Computed values

r²SCAN predicts that Ba3PbBi4O12 (barium lead bismuth oxide) (P1, no. 1) has a shear modulus G of 41 GPa and a tensile modulus of 107 GPa.